{"compound": "Ba2HgB2O6", "space_group": "No. 41", "method": "r2SCAN0", "ΔE_rxn for sulfiding with H2S [eV per H₂S]": -4.01}